{"compound": "SrCaTi2O6", "space_group": "Fm-3m", "method": "SevenNet-0+D3(BJ) (machine-learned potential)", "remark": "doubtful: the cell and its end members may not have kept one structure", "mixing energy relative to SrTiO3 and CaTiO3 in the Pm-3m structure [meV per atom]": 1.921}